Mo2Se3Te [P-6m2], ordering with P3m1 symmetry, 15% of pairs unlike
functional: PBE+D3(BJ)
formation energy from the elements: -0.6 eV per atom

TaNbC2 [P-3m1]
functional: GGA-PBE
formation energy from the elements: -0.6 eV per atom

Sr2Cr2In [C2/c]
functional: GGA-PBE
formation energy from the elements: 0.3 eV per atom

VCoSn [P-62c]
functional: GGA-PBE
formation energy from the elements: 0.0 eV per atom

HfGeO4 [P2/c]
functional: GGA-PBEsol
formation energy from the elements: -2.6 eV per atom

cotunnite-type SrH2 [Pnma]
functional: GGA-PBE
remark: doubtful: it includes the strain energy of another functional's geometry
formation energy from the elements: -0.5 eV per atom
experiment: formation enthalpy -43.1 kcal/mol (298.15 K)

Sn2SSe [Cm]
functional: PET-OMat-S (machine-learned potential)
remark: doubtful: it includes the strain energy of another functional's geometry
formation energy from the elements: -0.4 eV per atom

Al3AsSb2 [I-4m2]
functional: PET-MAD-S 1.6 (machine-learned potential)
formation energy from the elements: -0.3 eV per atom

KH [Fm-3m]
functional: r2SCAN meta-GGA
formation energy from the elements: -0.3 eV per atom
experiment: formation enthalpy -57.79 kJ/mol (298 K)

YGa2Al3N6 [Cm]
functional: GGA-PBE
formation energy from the elements: -1.0 eV per atom

Ga5NAs4 [R3m]
functional: PET-OMat-S (machine-learned potential)
formation energy from the elements: -0.2 eV per atom

SbNbO4 [Pmn21]
functional: GGA-PBE
formation energy from the elements: -2.1 eV per atom